Computed values

| compound | symmetry | system | method | remark | result |
|---|---|---|---|---|---|
| Cs₂SrV₄O₁₂ | P4/mmm, #123 | - | PBEsol | - | mh* (harmonic average over directions) 2.703 m_0 |
| Al₅P₂As₃ | R3m, #160 | - | RPBE | - | mh* (harmonic average over directions) 0.275 m_0 |
| Ti₂N₂O | Cmc2₁, #36 | under biaxial strain of +1.5% in the (010) plane | PBEsol | doubtful | mh* (harmonic average over directions) 1.759 m_0 |
| cubic perovskite CaHfO3 | Pm-3m | - | PBEsol | doubtful | mh* (harmonic average over directions) 1.261 m_0 |
| Cs5RbI6 | P-3m1 | - | PBEsol | - | mh* (harmonic average over directions) 1.181 m_0; shear modulus (VRH average) 4.55 GPa; aggregate Young's modulus Y (VRH) 11.88 GPa; elastic constant C11 16.07 GPa; elastic constant C12 5.69 GPa |
| Cs₂PtC₂ | P3̄m1, #164 | (101̄0) plane strained biaxially by -2.25%, remaining dimensions unchanged | PBE | doubtful | mh* (harmonic average over directions) 0.315 m_0 |
| BaCaHf₂O₆ | I4̄2m, #121 | in the unit cell of SrCaHf₂O₆ | PBE | - | mh* (harmonic average over directions) 1.279 m_0 |
| zirconium germanate | P4̄m2, #115 | - | LDA | doubtful | mh* (harmonic average over directions) 1.599 m_0 |
| tantalum(V) nitride | Imm2, #44 | - | LDA | - | mh* (harmonic average over directions) 0.484 m_0 |
| Al₃InSb₂As₂ | Pmm2, #25 | - | SCAN | - | mh* (harmonic average over directions) 0.164 m_0 |
| strontium hafnium sulfide | P4mm, #99 | - | PBEsol | doubtful | mh* (harmonic average over directions) 0.767 m_0 |
| zirconium tetrachloride | P2/c, #13 | - | LDA | doubtful | mh* (harmonic average over directions) 1.751 m_0 |